Calculated properties

r2SCAN ΔSCF on r2SCAN+rVV10 geometries predicts that a C atom (in a molecule with no bond to the surface; bonded to O and Co; one of 2 alike) of intact adsorbed CoCp(CO)2 on hydroxylated α-Al2O3(0001), with 15.3 bridging OH per nm² (coverage 0.73 per nm²) (remark: not checked against measurements; less sure, as electrons probably drifted into a level that the hole pulls down) has a core-level C 1s binding-energy shift (relative to C bonded to O and Co in gaseous CoCp(CO)2) of -0.70 eV and a final-state (screening) part of the C 1s shift (relative to C bonded to O and Co in gaseous CoCp(CO)2) of -0.83 eV.

r2SCAN with a full core hole gives an O atom (of a hydroxyl; neighbours Ga at 1.87 Å (which has 4 O), Ga at 1.88 Å (4 O); H at 1.014 Å; 1.01 Å from the defect) at interstitial H (charge +1; as a hydroxyl; nearest metals Ga at 2.3 Å, Ga at 2.4 Å, Ga at 2.7 Å, Ga at 2.8 Å and In at 2.9 Å) in a-In-Ga-O (cation ratio In:Ga = 1:1) (remark: such values missed their lab check; a learned potential made the glass) a defect-induced shift of the same atom's O K-edge onset of 2.46 eV and a centre-of-gravity shift of the O K-edge absorption spectrum with respect to the same atom in the defect-free cell of 1.31 eV.

optB88-vdW//rev-vdW-DF2 predicts that the reaction CHCHCHC* → CCHCHC* + H* on Ir(100) (remark: not checked against measurements) has a ΔE<sub>r</sub> (each adsorbed species calculated separately) of -0.15 eV.

r2SCAN on r2SCAN+rVV10 geometries gives a surface Ni atom (bonded to 6 Si, and to Nb of the adsorbate; 1.3 Å below the adsorbate-free surface's top heavy atom; one of 2 alike) beside reacted NbCl5 (split into Cl3Nb (on Ni and Si), Cl (on Si) and Cl (on Ni and Si)) on bare NiSi(010), in the setting Pnma, whose b is the shortest axis (coverage 0.89 per nm²) (remark: the thin slab distorts; the surface is metastable, as it has a lower form; other products may be lower) a Bader charge on Ni in the ground state of -0.46 e and a Bader atomic charge q(Ni) in the core-hole final state, hole charge counted of -0.10 e.

r2SCAN with HSE06 band edges predicts that Pd<sub>i</sub> in zircon-type O<sub>4</sub>SiZr (remark: a lower state may be missing; less sure for a partly filled d or f shell; an unsure finite-size correction; the host's gap may be too narrow) has a (+3/+4) CTL above the VBM of 0.67 eV, a (+3/+4) CTL below the CBM of 5.78 eV, a (+2/+3) CTL above the VBM of 1.36 eV and a (+2/+3) CTL below the CBM of 5.09 eV.

LDA on r2SCAN+rVV10 geometries predicts that a free-standing (0001) film of hexagonal La<sub>2</sub>O<sub>3</sub>, space group P-3m1, 8 cation layers thick (indexed on a 3.9 × 3.9 × 6.1 Å cell, bare) (remark: not checked against measurements) has a surface energy (mean of both faces) of 0.97 J/m^2, an energy relative to bulk hexagonal (P-3m1) phase of 201.7 meV per cation and an abs. face-to-face vacuum-level offset of 0.00 eV.

r2SCAN+rVV10 on r2SCAN geometries gives an excess Ru atom in non-crystalline GeSe (charge +2, Fermi level at mid-gap, mean over cells' lowest sites) (remark: not checked against measurements; a learned potential made the glass; the glass settled further in some cells) a formation energy in the Ru-rich limit (bulk Ru reference) of 0.02 eV and a solution energy relative to a free Ru atom of -6.65 eV.

r²SCAN gives Ag<sub>Zr</sub> in monoclinic O<sub>2</sub>Zr (charge -3) (remark: such values missed their lab check, which had only other elements) an initial-state shift in Zr 3d core-electron binding energy (ΔCEBE) from its perfect-crystal value, for a single atom 3.3 Å from the defect center of -0.70 eV, an initial-state Zr 3d ΔBE referenced to the defect-free host (1 atom, distance to defect center 3.4 Å, algebraic minimum over 2 nonequivalent sites at that distance) of -0.65 eV, an initial-state Zr 3d core-level binding energy shift relative to the pristine crystal, averaged over 2 atoms at 3.4 Å from the defect center (higher value of 2 inequivalent site types at that distance) of -0.54 eV, an initial-state Zr 3d ΔBE referenced to the defect-free host (1 atom, distance to defect center 3.5 Å, algebraic minimum over 2 nonequivalent sites at that distance) of -0.71 eV, an initial-state Zr 3d core-level binding energy shift relative to the pristine crystal, averaged over 2 atoms at 3.5 Å from the defect center (higher value of 2 inequivalent site types at that distance) of -0.55 eV and an initial-state shift in Zr 3d core-electron binding energy (ΔCEBE) from its perfect-crystal value, for a single atom 3.9 Å from the defect center of -0.80 eV.

DD-r2SCAN predicts that Fe<sub>i</sub> in GaN (net spin 5 μB at charge +3 and 4 μB at charge +2) has a (+2/+3) CTL above the VBM of 0.45 eV and a (+2/+3) CTL below the CBM of 3.24 eV.

BEEF-vdW on rev-vdW-DF2 geometries gives an ordered monolayer of the thiol C12H23F3S (R-SH → RS* + H*, R = 12,12,12-trifluorododecyl, H* on a surface anion) on bare (10-10) surface of AlN (3.24 molecules per nm², 1 per cell) (remark: not checked against measurements) a ΔE<sub>rxn</sub> per molecule (vs uncoated surface + gas, negative if favourable) of -3.68 eV.

r²SCAN predicts that an O atom (bonded to 2 In and 2 Zn at 2.00 to 2.50 Å) in amorphous In-Zn oxide (In:Zn = 5:1) (defect-free, quenched sample 7) (remark: such values missed their lab check; a learned potential made the glass) has an electric quadrupole coupling constant C_Q of the O-17 nucleus of 2.65 MHz and an electric-field-gradient (EFG) asymmetry η of 0.54.

r²SCAN predicts that an O atom (bonded to 1 In and 3 Zn; 3.32 Å from the defect) at an O vacancy (charge 0; the missing O was bonded to 1 In, 1 Ga and 2 Zn; nearest metals Zn at 1.6 Å, Zn at 1.6 Å, In at 2.0 Å, Ga at 2.3 Å and Zn at 3.3 Å) in amorphous multicomponent oxide with In, Ga and Zn cations in a mole ratio of 2:1:3 (remark: such values missed their lab check; a learned potential made the glass; the sign means little, as η is near 1) has an electric quadrupole coupling constant C_Q of the O-17 nucleus of 2.39 MHz and an electric-field-gradient (EFG) asymmetry η of 0.90.